Computed values

Y₃ScIn₂N₆ (No. 47) was studied in r²SCAN, where its orientationally averaged effective hole mass (harmonic average) equals 0.371 m₀, its VRH shear modulus G equals 113.8 GPa, its modulus of elasticity (Hill average) equals 281.3 GPa, its excess enthalpy over a mechanical mixture of Pmmm YScN₂ and Pmmm YInN₂ equals 18.78 meV per atom, its ν_H equals 0.235 and its longitudinal acoustic velocity (polycrystalline average) equals 7.164 km/s. Sr₂Ta₂O₇ (No. 12) was studied in r²SCAN+D3(BJ) (remark: doubtful), where its orientationally averaged effective hole mass (harmonic average) equals 1.740 m₀. Within LDA, RbCl₃ (No. 2) (remark: doubtful) is found to have an orientationally averaged effective hole mass (harmonic average) of 2.723 m₀. Within HSE, CaYAsS (No. 160) is found to have an orientationally averaged effective hole mass (harmonic average) of 0.382 m₀, a VRH shear modulus G of 45.61 GPa, a modulus of elasticity (Hill average) of 111.0 GPa, a second-order elastic constant C11 of 127.1 GPa, a second-order elastic constant C12 of 34.35 GPa and a second-order elastic constant C13 of 37.92 GPa. Within r²SCAN, Ga6PSb5 (C2) is found to have an orientationally averaged effective hole mass (harmonic average) of 0.082 m₀. CdGaSbTe (No. 160) was studied in TASK, where its orientationally averaged effective hole mass (harmonic average) equals 0.105 m₀. AgInSeSO8 (Cm) was studied in PBEsol+D3 (remark: doubtful), where its orientationally averaged effective hole mass (harmonic average) equals 3.795 m₀. Within GGA-PBEsol, CsTiO₆I (No. 5) (remark: doubtful) is found to have an orientationally averaged effective hole mass (harmonic average) of 1.794 m₀.